Relaxed structures from a DFT study of Re on Si's site at the 90° Shockley partial in Si (Fd-3m)

They can include metastable forms and reference structures, such as a clean host or a free molecule. Learned potentials proposed many of the starting structures, and made any amorphous part.

The defect in the dipole's cell (ReSi575, net moment 1 μB), relaxed in r2SCAN:
576
Lattice="18.8602 -18.9094 0.0129 21.0645 18.9094 -0.0214 0 0 15.3992" pbc="T T T"
Si 19.633 -16.149 0.016
Si 21.822 -15.347 0.017
Si 21.732 -12.99 0.012
Si 17.279 -12.209 0.008
Si 23.916 -12.161 0.011
Si 17.258 -9.844 0.007
Si 23.892 -9.82 0.009
Si 19.486 -9.053 0.008
Si 19.524 -6.693 0.009
Si 26.113 -6.707 0.002
Si 28.32 -5.952 0.033
Si 8.261 -5.885 0.005
Si 15.069 -5.905 0.003
Si 21.754 -5.897 0.008
Si 34.832 -3.652 0.023
Si 28.34 -3.614 0.037
Si 15.171 -3.536 0.004
Si 21.869 -3.54 0.008
Si 3.682 -2.754 0.02
Si 17.446 -2.761 0.006
Si 24.106 -2.743 0.002
Si 17.74 -0.411 0.015
Si 1.083 0.398 0.035
Si 19.977 0.396 -0.001
Si 20.254 2.746 0.006
Si 7.336 2.793 0.001
Si 13.741 2.894 0.018
Si 22.5 3.547 0.004
Si 15.951 3.6 0.009
Si 16.015 5.935 0.013
Si 22.612 5.905 0.002
Si 18.225 6.706 0.005
Si 24.855 6.685 0.001
Si 11.639 9.067 -0.006
Si 18.25 9.051 0.009
Si 24.89 9.05 -0.001
Si 13.852 9.807 0.036
Si 20.457 9.849 0
Si 27.126 9.831 0.006
Si 20.425 12.204 0.001
Si 27.104 12.206 -0.003
Si 16.037 12.927 0.003
Si 22.632 12.998 -0.005
Si 22.538 15.357 -0.004
Si 18.119 16.137 0.002
Si 3.349 -0.395 0.083
Si 7.63 0.43 0.071
Si 13.845 12.142 0.083
Si 30.564 -3.003 0.201
Si 13.349 0.611 0.264
Si 31.328 -0.674 0.616
Si 11.134 0.616 1.255
Si 33.428 -0.585 1.748
Si 11.722 -3.43 1.804
Si 10.573 2.868 1.76
Si 16.301 -16.151 1.927
Si 18.506 -15.348 1.936
Si 18.413 -12.991 1.932
Si 25.021 -12.954 1.922
Si 13.888 -12.269 1.926
Si 20.622 -12.199 1.933
Si 13.889 -9.874 1.921
Si 20.593 -9.842 1.932
Si 27.186 -9.811 1.909
Si 9.43 -9.056 1.929
Si 16.13 -9.069 1.934
Si 29.406 -9.086 1.932
Si 22.802 -9.041 1.935
Si 29.405 -6.764 1.943
Si 16.169 -6.692 1.938
Si 22.834 -6.691 1.935
Si 9.436 -6.647 1.922
Si 18.418 -5.91 1.936
Si 25.048 -5.908 1.931
Si 11.688 -5.832 1.864
Si 25.139 -3.556 1.937
Si 4.837 -3.531 1.947
Si 18.528 -3.546 1.94
Si 20.781 -2.752 1.932
Si 14.06 -2.706 1.908
Si 21.037 -0.399 1.925
Si 27.629 -0.436 1.886
Si 23.299 0.398 1.886
Si 37.705 0.4 1.923
Si 30.386 2.579 1.95
Si 16.964 2.749 1.937
Si 23.603 2.747 1.923
Si 4.072 2.764 1.932
Si 32.722 3.358 1.908
Si 19.189 3.543 1.934
Si 25.888 3.509 1.923
Si 6.223 3.612 1.905
Si 12.707 3.73 1.921
Si 32.712 5.778 1.903
Si 19.295 5.897 1.93
Si 25.976 5.877 1.919
Si 12.73 6.038 1.932
Si 28.25 6.6 1.925
Si 14.947 6.731 1.938
Si 21.518 6.698 1.927
Si 8.34 6.774 1.863
Si 28.268 9.009 1.918
Si 21.555 9.058 1.926
Si 17.156 9.838 1.936
Si 23.779 9.85 1.922
Si 17.125 12.179 1.942
Si 23.757 12.215 1.922
Si 19.313 12.99 1.927
Si 25.981 13.012 1.921
Si 19.219 15.341 1.928
Si 21.402 16.147 1.921
Si 21.08 18.505 1.931
Si 31.595 -5.986 2.023
Si 33.793 -2.884 1.962
Si 27.354 -2.787 1.973
Si 7.061 -2.704 1.954
Si 14.53 -0.376 2.011
Si 4.481 0.418 2.001
Si 16.749 0.395 1.964
Si 14.957 9.058 1.957
Si 6.793 -0.337 2.106
Si 31.614 -3.646 2.159
Si 29.874 0.237 2.256
Si 11.233 -0.343 3.462
Si 34.295 0.348 3.747
Si 9.464 3.687 3.695
Si 15.061 -13.013 3.85
Si 26.088 -9.065 3.843
Si 12.775 -9.04 3.838
Si 12.794 -6.639 3.819
Si 10.661 -2.652 3.751
Si 24.309 -0.402 3.829
Si 36.591 -0.414 3.817
Si 1.103 0.408 3.85
Si 26.534 0.363 3.783
Si 33.983 2.707 3.822
Si 13.68 2.782 3.828
Si 22.512 3.544 3.847
Si 36.206 3.532 3.829
Si 22.624 5.908 3.846
Si 9.446 6.012 3.765
Si 31.604 6.619 3.836
Si 24.868 6.693 3.839
Si 24.908 9.066 3.841
Si 27.152 9.854 3.835
Si 20.418 12.195 3.849
Si 27.149 12.249 3.836
Si 22.623 12.99 3.844
Si 22.526 15.346 3.843
Si 19.636 -16.144 3.864
Si 21.824 -15.34 3.867
Si 21.729 -12.99 3.86
Si 17.284 -12.214 3.857
Si 23.922 -12.191 3.857
Si 10.546 -9.883 3.85
Si 17.261 -9.85 3.855
Si 23.888 -9.848 3.857
Si 19.487 -9.06 3.857
Si 19.524 -6.7 3.858
Si 26.095 -6.737 3.856
Si 28.309 -6.033 3.866
Si 15.057 -5.875 3.861
Si 21.748 -5.902 3.86
Si 8.325 -5.808 3.855
Si 28.34 -3.727 3.878
Si 34.836 -3.621 3.911
Si 15.133 -3.497 3.869
Si 21.856 -3.547 3.859
Si 8.312 -3.391 3.851
Si 3.66 -2.76 3.862
Si 24.082 -2.755 3.86
Si 17.429 -2.747 3.868
Si 3.336 -0.4 3.87
Si 17.724 -0.398 3.927
Si 13.43 0.423 3.902
Si 19.993 0.394 3.884
Si 20.265 2.746 3.857
Si 26.981 2.694 3.862
Si 7.291 2.896 3.857
Si 29.329 3.374 3.918
Si 15.897 3.546 3.856
Si 29.358 5.788 3.877
Si 15.992 5.896 3.859
Si 18.206 6.682 3.853
Si 11.639 6.776 3.854
Si 18.241 9.031 3.854
Si 11.637 9.096 3.863
Si 13.854 9.822 3.88
Si 20.446 9.839 3.85
Si 13.844 12.149 3.912
Si 16.028 12.949 3.874
Si 18.122 16.146 3.857
Si 30.473 -2.872 4.084
Si 7.703 0.606 4.122
Si 29.931 -0.615 4.54
Si 9.907 0.608 5.122
Si 27.715 -0.599 5.542
Si 10.441 2.854 5.627
Si 11.713 -3.438 5.736
Si 37.717 0.399 5.726
Si 8.353 6.753 5.716
Si 16.296 -16.154 5.784
Si 18.504 -15.355 5.791
Si 18.41 -12.996 5.787
Si 25.018 -12.94 5.796
Si 13.936 -12.211 5.775
Si 20.619 -12.205 5.787
Si 13.914 -9.835 5.764
Si 20.588 -9.849 5.786
Si 27.193 -9.823 5.764
Si 9.43 -9.052 5.776
Si 22.797 -9.054 5.782
Si 29.399 -9.059 5.799
Si 16.15 -9.05 5.779
Si 16.184 -6.682 5.777
Si 22.823 -6.707 5.786
Si 29.401 -6.736 5.812
Si 9.436 -6.65 5.777
Si 18.43 -5.905 5.783
Si 25.034 -5.933 5.782
Si 11.683 -5.836 5.758
Si 25.106 -3.597 5.791
Si 4.819 -3.546 5.777
Si 18.541 -3.547 5.783
Si 27.318 -2.882 5.786
Si 33.713 -2.796 5.806
Si 7.03 -2.707 5.769
Si 14.022 -2.699 5.817
Si 20.792 -2.749 5.787
Si 21.079 -0.4 5.797
Si 33.414 -0.434 5.759
Si 4.318 0.41 5.823
Si 16.589 0.401 5.849
Si 23.324 0.403 5.782
Si 16.949 2.742 5.783
Si 4.072 2.775 5.781
Si 23.598 2.755 5.775
Si 19.181 3.536 5.776
Si 25.871 3.528 5.766
Si 32.852 3.502 5.775
Si 6.23 3.633 5.8
Si 12.654 3.585 5.755
Si 12.699 5.931 5.764
Si 19.292 5.894 5.776
Si 25.969 5.895 5.767
Si 32.779 5.876 5.762
Si 14.914 6.688 5.78
Si 21.516 6.692 5.769
Si 28.229 6.655 5.77
Si 14.941 9.027 5.793
Si 28.258 9.044 5.763
Si 21.554 9.052 5.771
Si 17.149 9.809 5.779
Si 23.777 9.843 5.765
Si 17.133 12.148 5.779
Si 23.751 12.207 5.765
Si 19.314 12.986 5.774
Si 25.972 13 5.757
Si 19.233 15.343 5.776
Si 21.416 16.15 5.772
Si 21.116 18.513 5.755
Si 31.606 -5.996 5.853
Si 6.527 -0.372 5.882
Si 14.266 -0.337 5.948
Si 30.63 2.666 5.855
Si 31.587 -3.672 5.96
Si 31.225 0.363 6.225
Si 9.814 -0.373 7.307
Si 10.412 -2.682 7.593
Si 26.814 0.347 7.575
Si 34.519 0.366 7.639
Si 9.46 3.678 7.587
Si 9.438 6.002 7.643
Si 19.636 -16.148 7.719
Si 21.824 -15.344 7.719
Si 15.068 -12.999 7.708
Si 21.735 -12.986 7.713
Si 17.289 -12.202 7.713
Si 23.92 -12.155 7.713
Si 10.549 -9.863 7.705
Si 17.263 -9.836 7.71
Si 23.9 -9.812 7.71
Si 12.786 -9.053 7.691
Si 19.49 -9.049 7.711
Si 26.108 -9.027 7.689
Si 12.817 -6.668 7.671
Si 19.527 -6.688 7.713
Si 26.135 -6.686 7.708
Si 8.262 -5.883 7.702
Si 15.074 -5.897 7.704
Si 21.757 -5.894 7.713
Si 28.346 -5.915 7.732
Si 34.836 -3.641 7.689
Si 8.189 -3.51 7.695
Si 15.174 -3.531 7.705
Si 21.871 -3.535 7.716
Si 3.681 -2.755 7.722
Si 17.449 -2.757 7.708
Si 24.109 -2.74 7.715
Si 17.747 -0.408 7.715
Si 24.482 -0.399 7.655
Si 36.73 -0.412 7.676
Si 1.089 0.399 7.74
Si 19.988 0.396 7.7
Si 20.253 2.747 7.702
Si 27.02 2.711 7.656
Si 34.007 2.703 7.71
Si 7.335 2.794 7.7
Si 13.739 2.892 7.715
Si 22.498 3.547 7.694
Si 29.324 3.452 7.696
Si 36.218 3.545 7.701
Si 15.95 3.597 7.704
Si 29.355 5.845 7.689
Si 16.016 5.931 7.703
Si 22.61 5.906 7.695
Si 31.606 6.646 7.683
Si 11.641 6.745 7.686
Si 18.225 6.705 7.702
Si 24.852 6.689 7.688
Si 18.252 9.05 7.706
Si 11.642 9.069 7.696
Si 24.888 9.054 7.691
Si 13.856 9.806 7.72
Si 20.457 9.85 7.698
Si 27.122 9.844 7.683
Si 13.849 12.134 7.741
Si 20.426 12.205 7.7
Si 27.102 12.215 7.685
Si 16.036 12.934 7.692
Si 22.633 12.999 7.695
Si 22.536 15.357 7.702
Si 18.124 16.134 7.697
Si 28.405 -3.568 7.754
Si 3.353 -0.395 7.785
Si 7.63 0.43 7.77
Si 30.617 -2.838 7.934
Si 13.348 0.609 7.963
Si 31.131 -0.581 8.465
Si 11.134 0.615 8.954
Si 33.352 -0.62 9.401
Si 11.723 -3.425 9.504
Si 10.573 2.865 9.458
Si 16.313 -16.152 9.643
Si 18.515 -15.346 9.644
Si 18.417 -12.989 9.637
Si 25.022 -12.953 9.623
Si 13.891 -12.256 9.63
Si 20.626 -12.194 9.636
Si 13.893 -9.864 9.624
Si 20.6 -9.837 9.634
Si 27.187 -9.81 9.61
Si 16.133 -9.063 9.636
Si 29.401 -9.082 9.632
Si 9.43 -9.04 9.631
Si 22.809 -9.031 9.636
Si 29.406 -6.757 9.643
Si 16.172 -6.686 9.64
Si 22.847 -6.68 9.638
Si 9.437 -6.636 9.623
Si 18.42 -5.905 9.639
Si 25.063 -5.886 9.633
Si 11.69 -5.825 9.565
Si 4.837 -3.534 9.647
Si 18.53 -3.542 9.644
Si 25.169 -3.534 9.646
Si 33.782 -2.908 9.629
Si 14.061 -2.703 9.608
Si 20.784 -2.746 9.637
Si 21.062 -0.395 9.62
Si 27.662 -0.385 9.64
Si 23.337 0.398 9.575
Si 37.706 0.396 9.631
Si 4.074 2.765 9.633
Si 16.964 2.753 9.635
Si 23.604 2.751 9.606
Si 32.714 3.388 9.616
Si 19.189 3.544 9.631
Si 25.883 3.515 9.588
Si 6.224 3.613 9.605
Si 12.707 3.726 9.621
Si 32.715 5.802 9.607
Si 19.295 5.898 9.628
Si 25.972 5.889 9.601
Si 12.732 6.034 9.63
Si 14.952 6.719 9.63
Si 21.518 6.698 9.623
Si 28.223 6.681 9.602
Si 8.339 6.775 9.564
Si 14.964 9.042 9.635
Si 21.556 9.058 9.624
Si 28.254 9.063 9.605
Si 17.157 9.838 9.63
Si 23.78 9.85 9.619
Si 17.126 12.18 9.631
Si 23.757 12.214 9.621
Si 19.314 12.988 9.627
Si 25.982 13.009 9.619
Si 19.203 15.339 9.635
Si 21.391 16.145 9.627
Si 21.081 18.504 9.634
Si 31.615 -6.054 9.696
Si 7.061 -2.706 9.654
Si 27.385 -2.739 9.672
Si 14.531 -0.374 9.709
Si 4.484 0.418 9.702
Si 16.749 0.398 9.661
Si 30.353 2.687 9.682
Si 31.638 -3.741 9.828
Si 6.796 -0.338 9.806
Si 29.839 0.401 10.181
Si 11.234 -0.343 11.162
Si 34.241 0.309 11.42
Si 9.464 3.682 11.394
Si 12.773 -9.035 11.54
Si 26.11 -9.027 11.541
Si 12.795 -6.635 11.521
Si 10.662 -2.65 11.452
Si 24.323 -0.387 11.54
Si 36.563 -0.422 11.507
Si 1.109 0.409 11.549
Si 26.546 0.404 11.522
Si 26.95 2.749 11.541
Si 33.959 2.677 11.517
Si 13.682 2.782 11.528
Si 22.514 3.544 11.539
Si 36.186 3.518 11.532
Si 22.623 5.908 11.543
Si 29.318 5.914 11.548
Si 9.445 6.006 11.463
Si 31.594 6.634 11.536
Si 24.867 6.693 11.534
Si 24.906 9.067 11.539
Si 27.147 9.864 11.543
Si 27.146 12.255 11.541
Si 22.623 12.987 11.545
Si 22.522 15.343 11.544
Si 19.647 -16.141 11.567
Si 21.833 -15.333 11.569
Si 15.05 -13.025 11.552
Si 21.738 -12.979 11.56
Si 17.276 -12.219 11.559
Si 23.932 -12.174 11.557
Si 10.547 -9.872 11.553
Si 17.259 -9.854 11.556
Si 23.907 -9.824 11.556
Si 19.486 -9.059 11.558
Si 19.527 -6.699 11.558
Si 26.137 -6.684 11.554
Si 15.056 -5.873 11.562
Si 21.753 -5.895 11.559
Si 28.354 -5.929 11.554
Si 8.324 -5.805 11.559
Si 28.455 -3.583 11.576
Si 34.793 -3.629 11.603
Si 15.132 -3.495 11.569
Si 21.867 -3.541 11.56
Si 8.313 -3.389 11.552
Si 3.658 -2.765 11.563
Si 17.427 -2.745 11.568
Si 24.095 -2.739 11.561
Si 3.339 -0.404 11.569
Si 17.726 -0.395 11.622
Si 13.431 0.423 11.601
Si 19.997 0.396 11.573
Si 20.267 2.748 11.553
Si 7.29 2.893 11.556
Si 15.9 3.548 11.558
Si 29.239 3.563 11.564
Si 15.993 5.899 11.56
Si 18.208 6.683 11.552
Si 11.638 6.767 11.551
Si 18.24 9.033 11.552
Si 11.635 9.086 11.556
Si 13.865 9.769 11.569
Si 20.447 9.838 11.551
Si 13.872 12.082 11.567
Si 20.417 12.193 11.551
Si 16.032 12.942 11.569
Si 18.089 16.14 11.564
Si 30.643 -2.77 11.735
Si 7.704 0.603 11.823
Si 30.044 0.236 12.68
Si 9.907 0.608 12.824
Si 27.773 -0.423 13.336
Si 10.442 2.853 13.327
Si 11.713 -3.438 13.437
Si 37.709 0.396 13.411
Si 30.395 2.558 13.363
Si 32.717 3.359 13.442
Si 8.349 6.743 13.412
Si 21.111 18.512 13.445
Si 16.292 -16.156 13.478
Si 18.502 -15.354 13.488
Si 18.412 -12.995 13.485
Si 25.016 -12.945 13.495
Si 13.887 -12.265 13.47
Si 20.622 -12.199 13.486
Si 13.89 -9.872 13.462
Si 20.597 -9.84 13.483
Si 27.181 -9.835 13.459
Si 9.427 -9.053 13.48
Si 16.131 -9.072 13.477
Si 29.385 -9.082 13.49
Si 22.808 -9.036 13.479
Si 29.352 -6.76 13.498
Si 9.435 -6.65 13.48
Si 16.174 -6.698 13.476
Si 22.846 -6.683 13.481
Si 31.595 -6.195 13.515
Si 18.422 -5.914 13.48
Si 25.062 -5.887 13.476
Si 11.682 -5.836 13.459
Si 18.535 -3.553 13.481
Si 4.82 -3.549 13.479
Si 25.172 -3.537 13.479
Si 20.787 -2.752 13.483
Si 27.394 -2.756 13.472
Si 33.707 -2.83 13.546
Si 7.03 -2.708 13.469
Si 14.021 -2.698 13.518
Si 33.384 -0.478 13.457
Si 21.063 -0.4 13.492
Si 4.318 0.409 13.522
Si 16.59 0.403 13.547
Si 23.299 0.409 13.477
Si 16.952 2.745 13.485
Si 4.074 2.773 13.481
Si 23.586 2.759 13.476
Si 19.185 3.537 13.476
Si 25.853 3.541 13.469
Si 6.23 3.63 13.499
Si 12.655 3.583 13.455
Si 32.717 5.779 13.453
Si 12.7 5.929 13.464
Si 19.293 5.895 13.477
Si 25.96 5.904 13.47
Si 14.916 6.686 13.488
Si 21.519 6.69 13.471
Si 28.217 6.671 13.49
Si 14.943 9.025 13.505
Si 21.555 9.05 13.473
Si 28.252 9.054 13.479
Si 17.149 9.809 13.48
Si 23.779 9.838 13.468
Si 17.13 12.149 13.481
Si 23.751 12.202 13.467
Si 19.312 12.986 13.476
Si 25.973 12.996 13.466
Si 19.22 15.342 13.476
Si 21.407 16.148 13.469
Si 6.527 -0.373 13.583
Si 14.266 -0.336 13.647
Si 31.647 -3.92 13.69
Re 31.311 -1.541 13.737
Si 9.815 -0.374 15.009
Si 10.411 -2.683 15.294
Si 26.708 0.369 15.296
Si 34.521 0.358 15.325
Si 9.461 3.678 15.287
Si 9.437 6.002 15.341
Si 15.055 -13.012 15.398
Si 10.543 -9.891 15.401
Si 12.777 -9.07 15.388
Si 26.097 -9.043 15.386
Si 12.813 -6.68 15.369
Si 8.188 -3.511 15.396
Si 24.419 -0.399 15.366
Si 36.733 -0.41 15.362
Si 26.974 2.714 15.377
Si 33.973 2.679 15.377
Si 29.298 3.352 15.358
Si 36.189 3.534 15.381
Si 29.354 5.773 15.38
Si 31.591 6.607 15.378
Si 11.641 6.743 15.383
